Calculated properties

rev-vdW-DF2//r2SCAN+rVV10 run on amorphous SiO2 after drying, with exposed, strained Si and a free OH coverage of 1.4 per nm², B2H6 adsorbed, lateral cell area: 1.45 nm² (remark: not checked against measurements; one patch of a glass that a learned potential made; the slab has a lower form) finished: ΔE_ads for the molecularly adsorbed state (negative = stable) = -0.39 eV
optB88-vdW//r2SCAN+rVV10 run on amorphous HfO2 film surface with an areal OH density of 6.7/nm², (cyclopentadienyl)tris(dimethylamido)hafnium adsorbed on a full inhibitor layer of acetic acid (bound by AcOH + OH* → C2H3O2* + H2O; 6.7 per nm²), less one molecule per cell,, lateral cell area: 1.19 nm² (remark: not checked against measurements; a better pose may have been missed; one patch of a glass that a learned potential made) finished: ΔE_ads for the molecularly adsorbed state (negative = stable) = -1.01 eV